DFT results

BaP2O3N2 in #31 by r2SCAN meta-GGA -> volume 14.7 Å³ per atom
KB2H7 in #29 by r2SCAN meta-GGA -> density 1.06 g/cm³, cohesive energy 3.24 eV/atom
SrNi2AlO6 in #12 by r2SCAN meta-GGA -> volume 12.1 Å³ per atom
Rb3MnF7 in #127 by r2SCAN+U (remark: the magnetic order is undecided) -> net moment 0.27 μB per atom
HfMn3RuRh3 in #166 by r2SCAN meta-GGA -> theoretical band gap 0.00 eV
Yb2Al3Sn3 in #47 by r2SCAN meta-GGA -> volume 21.9 Å³ per atom
AgLuF4 in #140 by r2SCAN meta-GGA -> density 7.14 g/cm³, energy above competing phases 16 meV/atom, cohesive energy 5.08 eV/atom
Cs2LiIr(CN)6 in Fm-3m by r2SCAN+rVV10 -> shear modulus 6 GPa, Young's modulus 17 GPa
AlF3 in R32 by r2SCAN meta-GGA -> energy of formation -3.71 eV per atom [experiment: formation enthalpy -1510.4 kJ/mol (D0_14 type, 298 K)]
Sr3(AsO4)2 (strontium arsenate) in #166 by HSE06 hybrid DFT -> theoretical band gap 6.15 eV
LiPt2Ga4 in #123 by r2SCAN meta-GGA -> bulk modulus 119 GPa
ZrZn2Al2 in Cmmm by r2SCAN meta-GGA -> bulk modulus 107 GPa
RaOs2O6 in #227 by HSE06 hybrid DFT -> largest atomic moment 1.31 μB, magnetisation 0.00 T
Tc2Al5 in #127 by r2SCAN meta-GGA -> energy of formation -0.30 eV per atom
double perovskite Ba2YBiO6 in Fm-3m by r2SCAN meta-GGA -> density 6.97 g/cm³, energy above competing phases 7 meV/atom, cohesive energy 5.42 eV/atom
CsTl2SbF6 in #146 by r2SCAN+rVV10 -> energy of formation -2.38 eV per atom